Computed values

Calculations on Be8Fe4Sc (I4/mmm) with r²SCAN yield a bulk modulus of 127 GPa.
Calculations on Cd2MgTeSe2 (I-4m2) with r2SCAN+rVV10 yield a bulk modulus of 48 GPa.
With r2SCAN+rVV10, we obtain for Al2Ga2In2Mn3Te12 (Pmm2) a bulk modulus of 30 GPa.
Calculations on Fe2Ta (Fd-3m) with r²SCAN yield a bulk modulus of 199 GPa.